Formula & Space group & Case & Theory & Remark & Ionization energy [eV] \\
\hline
lead metaborate (010) surface & P2$_1$/c & - & DFT-r2SCAN & - & 6.36 \\
YDS (110) surface & Fd$\bar{3}$m & - & DFT-r2SCAN & - & 5.53 \\
Be$_2$TeSe (110) surface & Pmc2$_1$ & - & r2SCAN+rVV10 & - & 5.77 \\
W$_2$Re$_3$O$_2$N$_8$H$_5$ (010) surface & Cm & - & r2SCAN+rVV10 & - & 4.40 \\
Dy2O2(O2) & P-3m1 & (01-11) surface & DFT-r2SCAN & 4f levels left out & 5.41 \\
Pb$_3$Hf$_2$O$_{10}$ (100) surface & Pca2$_1$ & - & DFT-r2SCAN & - & 7.32 \\
LuCuO$_3$ (100) surface & Pnma & - & r2SCAN+U+rVV10 & - & 6.37 \\
LiGaO2 & Pnma & (101) surface & r2SCAN+rVV10 & - & 4.87 \\